Calculated properties

Compound & Symmetry & Method & Result \\
\hline
YNi$_{2}$AsN & Cmcm & DFT (r2SCAN) & energy of formation -0.88 eV per atom \\
Ba$_{2}$Pd$_{4}$CuSn$_{3}$ & P-4m2 & DFT (r2SCAN) & resistivity times mean free path along worst axis 33.3 ×10⁻¹⁶ Ω m² \\